r²SCAN run on hexagonal MgNiAl9 (P63/mmc) finished: electrons per atom (filled shells, Ni 3d) = 8.9, band centre from the Fermi level (filled shells, Ni 3d) = -3.01 eV, electrons per atom (filled shells, Al 3p) = 2.2, band centre from the Fermi level (filled shells, Al 3p) = -3.94 eV
r2SCAN+U run on tetragonal LiTlNiF6 (P42nm) finished: electrons per atom (filled shells, Tl 6s) = 0.6, band centre from the valence band top (filled shells, Tl 6s) = -5.56 eV, electrons per atom (filled shells, Tl 6p) = 0.5, band centre from the valence band top (filled shells, Tl 6p) = -3.49 eV, electrons per atom (filled shells, Ni 3d) = 8.1, band centre from the valence band top (filled shells, Ni 3d) = -1.35 eV
r²SCAN run on Ce3In (Pm-3m) finished: electrons per atom (filled shells, Ce 5d) = 2.2, band centre from the Fermi level (filled shells, Ce 5d) = -1.23 eV, electrons per atom (filled shells, Ce 4f) = 1.1, band centre from the Fermi level (filled shells, Ce 4f) = -0.37 eV, electrons per atom (filled shells, In 5s) = 1.1, band centre from the Fermi level (filled shells, In 5s) = -5.29 eV
r2SCAN+U run on monoclinic Zn2VO4 (C2/m) finished: electrons per atom (filled shells, Zn 3d) = 9.9, band centre from the valence band top (filled shells, Zn 3d) = -5.56 eV, electrons per atom (filled shells, V 3d) = 2.9, band centre from the valence band top (filled shells, V 3d) = -3.27 eV, electrons per atom (filled shells, O 2p) = 5.1, band centre from the valence band top (filled shells, O 2p) = -3.70 eV